Relaxed structures from a DFT study of the reaction Si-O + H2 → Si-H + H-O of one molecule with one Si-O bond in amorphous Hf2Si2O5N2

They can include metastable forms, forms that only their symmetry keeps from distorting, and reference structures, such as a clean host or a free molecule. Many lattices were held, and may come from another functional. Learned potentials proposed many of the starting structures, and made any amorphous part.

A cell of the film with the gas or its products, at a minimum along the reaction's path (2 H, 20 Hf, 20 N, 50 O and 20 Si atoms), relaxed in r2SCAN+rVV10:
112
Lattice="10.8604 -0.0117 -0.0561 -0.0153 11.3344 -0.1012 -0.0542 -0.1021 10.9051" pbc="T T T"
Hf 2.607 7.024 -0.032
Hf 5.513 2.896 0.133
O 7.471 9.781 0.144
Si 5.943 10.601 0.131
N 9.398 4.861 0.23
O 3.413 3.341 0.259
H 8.397 2.575 0.45
O 7.487 6.963 0.54
Hf 9.416 10.97 0.483
O 0.993 5.959 0.68
Hf 10.458 3.205 0.875
Si 0.015 7.257 1.016
Hf 5.533 6.016 1.103
Si 8.56 5.842 1.256
O 10.011 1.217 1.542
O 1.196 8.314 1.48
O 7.058 2.597 1.593
O 1.341 2.512 1.768
N 5.682 10.434 1.793
O 4.355 1.364 1.886
O 3.582 6.546 1.888
N 5.046 4.165 2.05
N 9.657 6.898 2.095
O 9.12 9.858 2.124
Hf 3.215 3.006 2.295
O 7.458 5.132 2.264
Hf 7.184 9.193 2.262
Si 6.565 3.734 2.622
O 3.156 10.275 2.591
Si 4.434 11.264 2.567
O 10.151 3.677 2.826
O 6.187 7.449 2.859
O 0.565 10.746 3.185
Hf 1.729 9.085 3.273
Hf 0.559 1.384 3.352
O 2.632 4.547 3.428
Si 3.113 6.06 3.408
Si 9.786 7.221 3.769
O 2.595 1.561 3.877
O 1.941 7.069 3.903
O 7.273 10.322 3.902
O 8.279 7.949 4.089
O 6.524 3.522 4.228
Hf 9.478 10.233 4.152
O 4.756 0.287 4.308
N 10.745 8.51 4.328
Si 10.256 4.215 4.356
Si 6.813 7.236 4.372
N 9.86 0.926 4.538
O 4.329 6.366 4.482
N 10.25 5.867 4.652
O 0.713 3.296 4.925
O 7.259 5.835 4.959
O 3.422 8.85 5.072
Si 3.498 1.099 5.269
N 8.975 3.555 5.281
Si 7.422 4.282 5.379
O 5.925 8.104 5.442
Si 8.938 1.859 5.543
O 7.375 1.43 5.579
Si 4.357 7.557 5.613
Hf 6.418 11.096 5.7
O 2.469 11.232 5.723
O 3.24 2.72 5.91
Hf 0.808 6.969 5.899
O 8.487 10.231 5.972
Si 1.807 3.592 6.148
N 2.008 5.274 6.303
Si 2.757 9.731 6.396
O 4.793 1.08 6.498
N 1.439 8.744 6.805
N 6.891 4.094 6.954
O 9.541 1.515 7.127
N 3.97 7.025 7.16
Hf 5.228 2.902 7.394
N 4.054 9.884 7.46
N 1.215 2.939 7.622
Si 3.023 5.71 7.617
O -0.047 6.741 7.8
Hf 8.889 10.761 7.779
N 6.853 0.053 7.906
O 3.945 4.355 7.909
Si 10.56 2.459 8.072
O 0.174 10.685 8.11
O 9.539 3.732 8.392
Si 7.839 4.096 8.387
O 9.143 8.957 8.523
O 6.489 8.079 8.585
Hf 0.43 8.575 8.635
O 8.204 5.662 8.833
Hf 4.576 8.294 8.816
Hf 4.297 0.046 8.93
O 4.311 2.205 9.043
N 6.972 2.759 9.095
N 2.21 5.608 9.19
Si 7.12 1.056 9.264
O 10.79 1.536 9.43
Hf 2.533 3.482 9.367
Si 0.81 0.16 9.487
O 2.365 0.47 9.451
Hf 10.652 5.433 9.543
Hf 8.054 7.53 9.543
O 2.216 8.383 9.603
O 8.576 0.405 9.798
N 4.668 9.871 10.102
O 0.728 3.703 10.277
N 10.206 7.426 10.302
N 5.995 0.736 10.48
O 5.858 4.68 10.539
O 4.52 6.994 10.508
O 0.246 10.515 10.587
H 8.749 2.422 10.701

A cell of the film after the reaction (2 H, 20 Hf, 20 N, 50 O and 20 Si atoms), relaxed in r2SCAN+rVV10:
112
Lattice="10.8604 -0.0117 -0.0561 -0.0153 11.3344 -0.1012 -0.0542 -0.1021 10.9051" pbc="T T T"
Hf 2.636 6.984 -0.066
Hf 5.527 2.987 -0.049
O 7.495 9.781 0.086
Si 5.966 10.636 0.094
O 3.4 3.344 0.194
N 9.382 4.769 0.187
Hf 9.413 10.979 0.404
O 7.51 6.91 0.528
O 0.991 5.931 0.636
Hf 10.518 3.189 0.818
H 7.17 3.071 0.942
Si 0.028 7.237 0.98
Hf 5.574 5.955 1.103
Si 8.58 5.776 1.235
O 9.744 1.351 1.378
O 1.211 8.291 1.441
O 1.36 2.382 1.709
N 5.695 10.399 1.748
O 4.329 1.278 1.873
N 5.178 3.962 1.922
O 3.623 6.42 1.857
N 9.676 6.857 2.058
O 9.133 9.894 2.074
H 8.086 1.85 2.249
Hf 3.272 2.947 2.209
Hf 7.211 9.187 2.215
O 7.498 5.053 2.257
Si 6.677 3.572 2.641
O 3.18 10.205 2.576
Si 4.447 11.199 2.554
O 10.26 3.678 2.777
O 6.221 7.434 2.831
O 7.501 2.182 2.948
O 0.573 10.783 3.126
Hf 1.717 9.067 3.237
Hf 0.602 1.423 3.379
O 2.734 4.468 3.409
Si 3.136 6.009 3.393
Si 9.801 7.227 3.726
O 1.947 7.026 3.83
O 2.6 1.546 3.87
O 7.281 10.342 3.855
O 8.306 8.014 4.016
Hf 9.478 10.254 4.106
O 4.755 0.242 4.296
O 6.311 3.806 4.285
Si 10.249 4.224 4.312
N 10.761 8.518 4.286
Si 6.844 7.293 4.352
N 9.827 0.947 4.48
O 4.344 6.381 4.454
N 10.266 5.877 4.615
O 0.706 3.298 4.906
O 7.377 5.97 5.027
O 3.383 8.838 5.038
N 8.92 3.59 5.183
Si 3.506 1.082 5.255
Si 7.387 4.384 5.355
O 5.918 8.175 5.384
Si 8.88 1.896 5.459
O 7.318 1.481 5.618
Si 4.364 7.58 5.575
Hf 6.425 11.095 5.666
O 2.455 11.231 5.705
O 3.263 2.714 5.872
Hf 0.82 6.963 5.866
O 8.482 10.256 5.936
Si 1.835 3.6 6.099
N 2.036 5.285 6.251
Si 2.744 9.727 6.367
O 4.788 1.053 6.483
N 1.427 8.745 6.782
N 6.914 4.18 6.948
O 9.541 1.543 7.05
N 3.996 7.045 7.125
Hf 5.28 2.928 7.291
N 4.049 9.873 7.419
N 1.232 2.95 7.563
Si 3.062 5.718 7.563
Hf 8.899 10.788 7.743
O 3.977 4.357 7.827
O -0.031 6.738 7.766
N 6.848 0.058 7.91
Si 10.569 2.472 7.994
O 0.186 10.684 8.108
O 9.57 3.763 8.314
Si 7.875 4.135 8.357
O 9.15 8.99 8.525
O 6.488 8.051 8.559
Hf 0.442 8.57 8.609
Hf 4.351 0.07 8.827
O 8.273 5.687 8.838
Hf 4.576 8.301 8.81
O 4.36 2.233 8.954
N 7.016 2.789 9.042
N 2.26 5.608 9.14
Si 7.158 1.096 9.25
Hf 2.552 3.477 9.284
Si 0.848 0.199 9.448
O 2.403 0.515 9.363
O -0.048 1.579 9.417
Hf 10.642 5.426 9.496
Hf 8.052 7.558 9.544
O 2.228 8.364 9.587
O 8.623 0.46 9.739
N 4.716 9.926 10.027
O 0.759 3.715 10.213
N 10.207 7.414 10.276
O 5.794 4.78 10.406
N 6.072 0.795 10.512
O 4.549 7.07 10.559
O 0.299 10.616 10.603

A cell of the film with the gas or its products, at a minimum along the reaction's path (2 H, 20 Hf, 20 N, 50 O and 20 Si atoms), relaxed in r2SCAN+rVV10:
112
Lattice="11.173 -0.1768 -0.0694 -0.1798 10.9036 -0.0753 -0.0705 -0.0753 11.4822" pbc="T T T"
Si 7.157 10.184 -0.073
O 7.738 0.85 0.153
O 3.37 8.659 0.312
O 4.855 4.989 0.486
O 9.629 6.123 0.503
N 5.784 7.507 0.621
Hf 9.828 8.268 0.731
O 4.15 0.242 1.01
O 0.697 4.634 0.961
N 6.603 3.268 1.074
Hf 3.817 6.676 1.137
O 10.332 10.161 1.116
Si 7.485 1.894 1.414
O 6.931 9.827 1.563
O 1.368 1.436 1.729
Si 6.727 8.189 1.823
O 8.981 2.147 2.034
O 0.069 7.599 2.066
O 8.284 7.695 2.067
Si 0.383 0.207 2.198
O 3.191 4.923 2.205
Hf 1.862 3.457 2.303
Hf 10.514 5.454 2.35
O 3.635 2.395 2.52
Hf 5.04 3.922 2.475
O 6.601 1.277 2.648
Hf 3.216 0.434 2.76
O 5.811 5.708 2.931
N 3.215 7.554 2.942
N 1.275 10.096 2.936
O 8.757 5.157 3.076
N 11.043 3.563 3.194
Si 9.971 2.271 3.284
O 10.762 0.775 3.41
N 6.22 8.252 3.466
Hf 1.349 8.058 3.634
N 4.334 9.993 3.678
Hf 6.391 10.609 3.696
Hf 7.414 6.37 3.846
Si 4.507 8.233 3.77
O 2.181 3.656 4.345
O 5.4 3.594 4.429
O 8.304 -0.119 4.639
N 0.128 6.386 4.568
O 10.743 8.757 4.68
O 9.348 2.338 4.793
N 2.681 0.858 4.889
Hf 0.607 10.725 5.02
O 8.767 7.025 5.309
Si 2.321 2.406 5.396
Hf 0.136 4.291 5.363
O 4.336 7.886 5.377
O 1.98 9.217 5.409
Si 10.346 7.38 5.457
O 5.728 0.729 5.565
Si 9.023 0.915 5.653
Hf 3.797 10.135 5.677
Si 5.666 4.386 5.778
N 6.768 5.704 5.802
O 0.789 2.439 5.958
N 10.384 0.19 6.312
O 4.341 5.331 6.353
O 3.262 2.939 6.6
O 1.716 5.12 6.625
O 7.993 1.482 6.754
O 5.476 9.341 6.84
Si 6.367 1.555 6.86
N 5.901 3.231 7.028
N 10.161 4.666 6.977
Hf 5.551 7.275 6.996
Si 3.143 4.473 7.053
Hf 8.421 5.92 7.2
N 10.315 7.399 7.235
O 3.598 0.024 7.591
Si 10.747 0.351 7.942
O 7.546 7.773 7.917
Hf 0.592 6.155 7.976
O 1.164 0.158 8.238
O 6.075 0.845 8.29
O 7.951 4.037 8.382
O 6.123 5.704 8.431
Si 6.308 4.05 8.484
O 1.886 7.534 8.548
O 10.556 1.798 8.588
O 3.279 4.527 8.648
Hf 4.978 10.066 8.629
O 9.674 10.217 8.717
Hf 9.951 3.571 8.83
Si 2.627 0.425 8.852
O 4.942 7.9 8.872
Hf 9.35 8.342 8.91
O 3.071 1.912 9.288
O 8.978 6.223 9.438
N 0.405 4.924 9.593
Si 3.614 3.367 9.762
N 5.39 3.488 9.859
N 3.005 10.153 9.876
Hf 6.405 7.417 10.214
Hf 1.796 8.187 10.353
O 10.898 8.153 10.434
N 5.604 9.836 10.622
H 0.226 0.692 10.726
O 9.19 3.757 10.697
Si 8.792 5.292 10.793
N 8.062 8.761 10.783
H 0.827 1.085 10.928
O 7.132 5.383 10.924
O 2.567 3.711 10.982
Si 1.392 4.939 10.994
Si 6.031 4.157 11.314
N 2.185 6.41 11.251
Si 3.998 9.972 11.285

A cell of the film after the reaction (2 H, 20 Hf, 20 N, 50 O and 20 Si atoms), relaxed in r2SCAN+rVV10:
112
Lattice="11.173 -0.1768 -0.0694 -0.1798 10.9036 -0.0753 -0.0705 -0.0753 11.4822" pbc="T T T"
Si 7.126 10.181 -0.074
O 7.759 0.829 0.172
O 3.371 8.707 0.342
H 1.539 1.565 0.415
H 0.929 10.379 0.355
O 4.819 4.956 0.485
O 9.592 6.081 0.492
N 5.763 7.482 0.56
Hf 9.727 8.248 0.713
O 4.038 0.333 0.975
O 0.68 4.685 0.957
N 6.55 3.211 1.085
Hf 3.804 6.701 1.101
O 1.144 1.616 1.304
O 10.006 10.092 1.325
Si 7.514 1.881 1.423
O 6.891 9.786 1.555
Si 0.464 0.042 1.777
Si 6.675 8.149 1.794
O 9.02 2.206 1.971
O 0.039 7.621 2.021
O 8.215 7.616 2.037
O 3.169 4.964 2.209
Hf 1.848 3.548 2.334
Hf 10.49 5.478 2.333
O 3.525 2.392 2.497
Hf 5.009 3.909 2.474
O 6.679 1.239 2.682
Hf 3.301 0.382 2.822
N 1.346 10.164 2.807
O 5.801 5.672 2.911
N 3.208 7.561 2.922
O 8.748 5.136 3.083
O 10.994 0.853 3.188
Si 10.054 2.241 3.198
N 11.05 3.615 3.198
N 6.192 8.213 3.447
Hf 1.336 8.099 3.564
N 4.374 9.983 3.702
Hf 6.445 10.555 3.705
Hf 7.405 6.348 3.828
Si 4.492 8.209 3.779
O 5.36 3.577 4.427
O 2.208 3.72 4.369
N 0.134 6.438 4.539
O 10.74 8.801 4.617
O 8.162 10.67 4.606
O 9.367 2.225 4.679
Hf 0.58 10.801 4.847
N 2.686 0.896 4.882
Hf 0.168 4.366 5.343
O 8.765 7.05 5.266
O 1.971 9.267 5.296
Si 2.317 2.442 5.401
Si 10.341 7.432 5.419
O 4.31 7.871 5.381
O 5.754 0.708 5.551
Si 9.053 0.881 5.62
Hf 3.782 10.136 5.695
Si 5.664 4.367 5.774
N 6.772 5.682 5.79
O 0.78 2.5 5.936
N 10.449 0.217 6.279
O 4.355 5.328 6.357
O 3.238 2.964 6.626
O 1.732 5.199 6.635
O 8.025 1.491 6.706
Si 6.395 1.536 6.841
O 5.428 9.335 6.844
N 5.905 3.21 7.02
N 10.171 4.696 6.951
Hf 5.553 7.274 6.995
Si 3.137 4.505 7.059
Hf 8.431 5.93 7.158
N 10.297 7.43 7.207
O 3.581 0.059 7.588
O 7.523 7.762 7.849
Si 10.75 0.354 7.927
Hf 0.599 6.235 7.984
O 6.106 0.82 8.267
O 1.128 0.12 8.353
O 7.951 4.048 8.353
O 6.09 5.689 8.447
Si 6.305 4.035 8.477
O 10.598 1.801 8.603
O 1.81 7.648 8.627
O 9.589 10.248 8.643
O 3.263 4.557 8.656
Hf 4.966 10.07 8.653
Hf 9.967 3.578 8.783
Si 2.614 0.429 8.858
O 4.984 7.909 8.885
Hf 9.312 8.375 8.889
O 3.015 1.927 9.315
O 8.853 6.265 9.452
N 0.374 4.979 9.581
Si 3.584 3.384 9.759
N 5.364 3.466 9.848
N 3.009 10.165 9.865
Hf 6.442 7.317 10.169
O 10.792 8.158 10.416
Hf 1.714 8.304 10.443
O 9.192 3.738 10.642
N 5.561 9.944 10.645
N 8.001 8.757 10.742
Si 8.766 5.261 10.773
O 7.106 5.311 10.936
O 2.523 3.746 10.972
Si 1.361 4.998 10.987
Si 5.992 4.107 11.32
N 2.149 6.472 11.25
Si 3.972 10.024 11.291

A cell of the film after the reaction (2 H, 20 Hf, 20 N, 50 O and 20 Si atoms), relaxed in r2SCAN+rVV10:
112
Lattice="11.4538 0.45 -0.1206 0.4542 11.0337 -0.2322 -0.1188 -0.2239 11.1051" pbc="T T T"
N 7.61 6.587 -0.177
O 10.272 7.353 -0.207
O 1.925 6.729 -0.134
O 4.188 10.018 -0.087
N 7.429 10.044 -0.115
Hf 5.302 0.232 0.048
Si 10.351 0.865 -0.028
N 4.541 7.037 0.228
Si 7.598 4.92 0.313
Hf 11.003 3.916 0.75
Hf 2.27 0.808 0.826
O 9.524 2.043 0.794
Si 6.142 6.854 0.769
Hf 2.962 8.243 0.84
O 0.2 0.222 1.066
O 0.459 8.56 1.054
H 8.755 4.459 1.162
O 4.146 1.341 1.346
O 3.038 4.287 1.277
N 6.298 5.214 1.378
O 11.562 5.601 1.416
Si 7.382 9.505 1.502
O 6.686 8.04 1.777
N 2.665 10.204 1.904
O 6.2 10.588 1.903
O 6.665 2.525 2.043
Hf 11.01 7.425 2
O 8.776 9.599 2.263
O 1.726 2.262 2.47
H 8.258 6.977 2.48
Hf 0.678 9.96 2.592
Hf 8.583 2.231 2.667
Si 2.842 3.519 2.667
O 9.108 6.556 2.706
O 1.704 7.164 2.673
O 10.402 3.624 2.809
O 4.17 8.438 2.971
Hf 6.039 4.275 3.14
Hf 5.477 1.198 3.232
O 4.327 3.047 3.234
Si 3.519 9.95 3.325
O 10.939 9.112 3.416
N 10.443 0.936 3.549
O 7.577 0.811 3.675
O 5.028 5.895 3.767
N 7.97 3.822 3.955
N 2.216 4.365 4.015
O 11.145 6.447 4.042
Hf 0.17 2.062 4.085
Hf 9.411 10.377 4.11
Hf 9.634 5.124 4.223
Si 4.605 7.386 4.233
N 4.025 0.108 4.305
Hf 1.624 6.318 4.428
N 2.145 9.913 4.444
O 5.874 8.081 4.885
O 8.28 9.018 4.925
O 6.002 2.476 5.11
N 3.248 7.411 5.24
O 1.903 2.201 5.524
N 10.552 3.446 5.46
Si 2.481 3.779 5.571
Si 7.013 8.674 5.828
Si 2.363 8.761 5.761
Hf 2.852 0.369 5.945
Hf 8.023 2.992 6.016
O 8.63 5.385 5.982
O 0.936 7.924 6.049
O 10.499 10.148 6.027
O 8.497 1.097 6.148
O 3.969 3.779 6.204
O 1.73 4.971 6.436
Si 5.114 2.69 6.472
O 6.471 10.043 6.473
O 10.02 7.508 6.685
Si 11.02 8.767 6.775
O 4.369 1.299 6.938
O 7.398 7.532 6.925
N 2.932 9.789 6.976
Si 10.817 3.449 7.145
Si 8.719 6.6 7.094
N 6.342 2.867 7.625
Hf 9.582 0.473 7.831
N 9.271 3.067 7.808
O 11.259 4.859 7.774
O 0.529 1.964 7.891
Hf 6.094 0.412 8.037
Si 1.212 5.187 8.036
O 11.133 9.448 8.263
O 0.815 6.687 8.432
N 8.81 5.849 8.617
N 8.409 10.944 8.573
O 5.32 10.382 8.921
O 2.268 4.561 9.045
Hf 3.325 9.857 9.015
Si 8.902 4.165 9.077
O 8.708 8.364 9.257
Si 6.044 3.146 9.357
N 10.688 1.102 9.532
Si 0.72 1.444 9.48
N 2.15 0.584 9.76
O 4.827 4.087 9.794
O 5.756 1.593 9.877
Si 8.553 9.859 9.876
N 7.508 3.718 10.006
Si 8.776 6.91 9.985
Hf 0.314 7.75 10.072
O 1.998 8.84 10.136
O 10.047 4.235 10.22
Hf 3.309 5.074 10.719
O 9.941 10.223 10.713
O 0.898 2.361 10.893

A cell of the film after the reaction (2 H, 20 Hf, 20 N, 50 O and 20 Si atoms), relaxed in r2SCAN+rVV10:
112
Lattice="11.4538 0.45 -0.1206 0.4542 11.0337 -0.2322 -0.1188 -0.2239 11.1051" pbc="T T T"
O 4.326 9.96 -0.214
N 7.501 10.141 -0.169
Si 10.417 0.814 -0.053
N 7.732 6.634 -0.057
O 1.928 6.84 -0.097
N 4.589 7.036 0.163
H 4.811 3.199 0.317
Si 7.63 4.941 0.414
Hf 3.104 8.438 0.656
Hf 2.287 0.974 0.831
O 9.511 1.888 0.774
Hf 10.827 3.963 0.768
Si 6.188 6.911 0.784
O 0.686 8.657 1.001
O 0.262 0.238 1.053
O 4.211 1.462 1.204
O 8.81 4.307 1.346
O 2.878 4.421 1.394
O 11.512 5.622 1.362
Si 7.381 9.581 1.435
N 6.331 5.323 1.471
O 6.577 8.195 1.705
Hf 11.249 7.506 1.848
N 2.786 10.3 1.827
O 6.233 10.708 1.811
O 6.647 2.651 2.06
O 8.783 9.628 2.181
O 1.798 2.256 2.553
Hf 8.608 2.382 2.583
Hf 0.764 10.039 2.59
Si 2.803 3.599 2.754
O 1.651 7.063 2.751
O 10.542 3.584 2.906
O 4.144 8.441 2.949
Hf 5.521 1.283 3.177
O 4.316 3.142 3.215
Hf 6.07 4.361 3.209
O 10.965 9.163 3.272
Si 3.587 9.992 3.264
O 7.622 0.894 3.595
N 10.514 0.936 3.583
O 10.871 6.54 3.82
O 5.041 5.939 3.852
N 8.026 3.881 4.028
Hf 9.396 10.4 3.99
Hf 0.273 2.015 4.143
N 2.12 4.391 4.105
Si 4.538 7.416 4.246
N 4.091 0.138 4.252
Hf 9.761 4.943 4.378
N 2.184 9.959 4.368
Hf 1.43 6.324 4.521
O 8.226 9.013 4.764
O 5.983 2.54 5.03
O 5.712 8.203 4.979
N 3.128 7.397 5.182
N 10.691 3.485 5.542
O 1.977 2.209 5.592
Si 2.488 3.812 5.644
Si 2.331 8.802 5.693
Si 7.004 8.737 5.76
Hf 2.952 0.388 5.902
O 10.424 10.163 5.941
O 8.671 5.369 6.042
O 0.875 7.981 5.985
Hf 7.99 3.001 6.069
O 8.451 1.114 6.183
O 3.996 3.843 6.217
Si 5.143 2.733 6.428
O 6.586 10.141 6.416
O 1.722 5.003 6.504
O 10.028 7.51 6.671
Si 10.958 8.817 6.703
O 7.412 7.577 6.839
O 4.4 1.347 6.907
N 2.92 9.817 6.91
Si 8.702 6.63 7.097
Si 10.836 3.522 7.25
N 6.41 2.832 7.549
Hf 9.633 0.504 7.795
N 9.269 3.111 7.828
O 11.281 4.935 7.873
Hf 6.239 0.536 7.964
O 0.562 2.058 7.961
Si 1.245 5.247 8.112
O 11.13 9.518 8.169
O 0.861 6.76 8.456
N 8.764 5.893 8.622
N 8.497 10.983 8.57
H 5.125 4.443 8.714
O 5.38 10.471 8.804
Hf 3.401 9.98 8.919
Si 8.805 4.203 9.088
O 2.361 4.636 9.081
O 8.718 8.371 9.226
Si 5.883 3.316 9.37
N 10.75 1.072 9.513
Si 0.742 1.491 9.523
N 2.21 0.68 9.781
O 5.777 1.648 9.755
Si 8.624 9.87 9.836
N 7.394 3.831 10.025
Si 8.821 6.934 9.998
Hf 0.324 7.917 10.009
O 2.084 8.888 9.971
O 10.005 4.258 10.166
O 10.088 10.114 10.628
O 4.703 3.612 10.68
Hf 3.206 5.177 10.847
O 10.252 7.215 10.839
Hf 5.239 0.064 11.029
O 0.831 2.376 10.955

A cell of the film with the gas or its products, at a minimum along the reaction's path (2 H, 20 Hf, 20 N, 50 O and 20 Si atoms), relaxed in r2SCAN+rVV10:
112
Lattice="10.8604 -0.0117 -0.0561 -0.0153 11.3344 -0.1012 -0.0542 -0.1021 10.9051" pbc="T T T"
Hf 2.64 7.026 -0.061
Hf 5.601 2.919 0.084
O 7.489 9.786 0.111
Si 5.958 10.604 0.112
O 3.459 3.342 0.235
N 9.376 4.776 0.183
Hf 9.41 10.961 0.436
O 0.954 6.013 0.498
O 7.51 6.944 0.484
Hf 10.46 3.165 0.848
Si 0.005 7.303 0.941
Hf 5.568 5.997 1.067
Si 8.582 5.822 1.194
O 10.021 1.23 1.45
O 7.177 2.613 1.49
O 1.224 8.285 1.46
O 1.36 2.629 1.804
N 5.718 10.433 1.776
O 4.369 1.336 1.881
O 3.593 6.463 1.878
N 5.137 4.123 1.975
N 9.68 6.883 2.032
O 9.157 9.855 2.091
O 7.495 5.149 2.236
Hf 7.218 9.189 2.236
Hf 3.297 3.001 2.275
H 1.033 5.12 2.311
Si 6.663 3.706 2.553
O 3.188 10.234 2.56
Si 4.457 11.235 2.553
O 10.064 3.554 2.828
O 6.207 7.457 2.82
H 0.84 5.444 2.944
O 0.607 10.751 3.157
Hf 0.589 1.406 3.333
Hf 1.754 9.065 3.254
Si 3.228 6.031 3.447
O 2.943 4.471 3.587
Si 9.793 7.202 3.713
O 2.618 1.543 3.858
O 2.04 7.041 3.933
O 7.326 10.324 3.871
O 8.293 7.925 4.04
Hf 9.521 10.233 4.119
O 6.604 3.506 4.163
O 4.773 0.253 4.291
Si 10.25 4.179 4.324
Si 6.814 7.229 4.343
N 10.77 8.48 4.268
N 9.902 0.927 4.519
O 4.456 6.43 4.474
N 10.263 5.843 4.594
O 0.754 3.311 4.868
O 7.263 5.834 4.952
O 3.464 8.88 5.066
Si 3.519 1.082 5.251
N 9.007 3.551 5.304
Si 7.445 4.274 5.352
O 5.985 8.159 5.426
O 7.407 1.413 5.536
Si 8.966 1.85 5.524
Si 4.415 7.609 5.616
Hf 6.453 11.08 5.672
O 2.476 11.234 5.714
O 3.266 2.697 5.904
Hf 0.825 6.95 5.86
O 8.538 10.229 5.94
Si 1.839 3.593 6.114
N 2.038 5.276 6.278
Si 2.763 9.735 6.384
O 4.825 1.059 6.464
N 1.443 8.734 6.759
N 6.906 4.067 6.925
O 9.57 1.507 7.105
N 4.006 7.038 7.141
Hf 5.233 2.888 7.352
N 4.039 9.891 7.47
N 1.236 2.945 7.589
Si 3.063 5.714 7.584
Hf 8.914 10.777 7.747
O -0.027 6.728 7.77
N 6.896 0.062 7.876
O 3.976 4.354 7.865
Si 10.585 2.462 8.046
O 0.211 10.691 8.083
O 9.561 3.732 8.355
Si 7.859 4.087 8.361
O 6.501 8.121 8.537
O 9.156 8.966 8.47
Hf 0.432 8.575 8.593
O 8.225 5.659 8.79
Hf 4.596 8.307 8.804
Hf 4.293 0.054 8.938
O 4.328 2.205 9.004
N 7.009 2.765 9.097
Si 7.147 1.066 9.243
N 2.258 5.611 9.156
O 10.808 1.543 9.411
Hf 2.563 3.49 9.351
Si 0.822 0.162 9.472
O 2.374 0.486 9.474
Hf 10.664 5.425 9.498
Hf 8.059 7.529 9.49
O 2.202 8.377 9.588
O 8.603 0.451 9.784
N 4.666 9.873 10.105
O 0.753 3.701 10.257
N 10.153 7.454 10.253
N 6.002 0.73 10.439
O 5.874 4.712 10.463
O 4.552 7.02 10.504
O 0.246 10.502 10.555

A cell of the film after the reaction (2 H, 20 Hf, 20 N, 50 O and 20 Si atoms), relaxed in r2SCAN+rVV10:
112
Lattice="10.8604 -0.0117 -0.0561 -0.0153 11.3344 -0.1012 -0.0542 -0.1021 10.9051" pbc="T T T"
Hf 2.56 7.181 -0.023
O 7.459 9.672 0.126
Si 5.95 10.55 0.117
O 3.574 2.761 0.229
Hf 5.718 2.858 0.184
N 9.448 4.83 0.252
O 3.192 5.175 0.32
O 7.415 6.847 0.518
Hf 9.439 10.94 0.505
Hf 10.464 3.148 0.849
H 0.976 6.035 0.996
Hf 5.345 5.984 1
Si -0.01 7.216 1.015
H 2.784 4.964 1.187
Si 8.518 5.776 1.258
O 1.154 8.315 1.436
O 9.918 1.247 1.511
O 1.366 2.452 1.74
O 7.143 2.618 1.69
N 5.653 10.297 1.77
N 5.071 4.152 2.047
O 3.55 6.912 1.994
N 9.596 6.914 2.043
O 4.551 1.318 2.117
O 9.082 9.83 2.137
Hf 3.298 2.872 2.253
Hf 7.167 9.098 2.274
O 7.56 5.088 2.397
O 3.116 10.281 2.557
Si 4.474 11.153 2.619
Si 6.583 3.748 2.691
O 10.219 3.576 2.835
O 6.16 7.339 2.857
O 2.573 4.65 3.04
O 0.539 10.753 3.143
Hf 1.704 9.088 3.249
Hf 0.555 1.4 3.354
Si 3.055 6.144 3.366
Si 9.723 7.207 3.728
O 2.611 1.563 3.889
O 1.847 7.076 3.919
O 7.252 10.275 3.913
O 8.215 7.881 4.079
Hf 9.432 10.242 4.157
O 6.45 3.54 4.312
Si 10.236 4.188 4.347
N 10.676 8.507 4.281
O 4.723 0.101 4.378
Si 6.76 7.152 4.381
O 4.227 6.309 4.512
N 9.885 0.915 4.564
N 10.198 5.845 4.581
O 0.708 3.301 4.962
O 3.37 8.859 5.023
O 7.2 5.813 5.115
Si 3.492 1.06 5.257
N 8.956 3.535 5.289
O 5.861 8.069 5.405
O 7.402 1.371 5.548
Si 7.4 4.243 5.469
Si 8.95 1.838 5.567
Si 4.29 7.556 5.584
Hf 6.405 11.07 5.733
O 2.416 11.258 5.732
Hf 0.713 7.016 5.837
O 3.214 2.797 5.898
O 8.479 10.181 6.005
Si 1.761 3.642 6.208
N 1.915 5.329 6.263
O 4.779 1.144 6.428
Si 2.756 9.752 6.371
N 1.415 8.775 6.766
N 6.875 3.956 7.056
N 3.878 7.086 7.138
O 9.593 1.503 7.152
Hf 4.982 3.045 7.204
N 4.114 9.954 7.366
Si 2.851 5.833 7.611
O 10.652 6.795 7.628
N 1.256 3.028 7.721
Hf 8.893 10.756 7.805
N 6.886 0.128 7.936
O 3.807 4.505 7.96
Si 10.61 2.46 8.099
O 0.159 10.699 8.19
O 9.569 3.737 8.346
Si 7.842 4.043 8.496
O 6.473 8.001 8.559
Hf 0.45 8.57 8.596
O 9.144 8.984 8.659
Hf 4.546 8.355 8.753
Hf 4.354 0.124 8.882
O 4.42 2.29 8.888
O 8.225 5.637 8.864
N 1.967 5.825 9.111
Si 7.207 1.085 9.338
Hf 10.607 5.409 9.342
O 2.41 0.444 9.373
N 7.271 2.764 9.45
Si 0.856 0.185 9.539
O 2.249 8.513 9.522
O -0.013 1.612 9.564
Hf 2.666 3.687 9.594
Hf 8.004 7.534 9.565
O 8.638 0.354 9.835
N 4.681 9.921 10.027
N 10.353 7.308 10.256
O 0.805 3.862 10.389
O 5.738 4.671 10.446
N 6.045 0.707 10.515
O 4.445 7.165 10.486
O 0.318 10.589 10.683
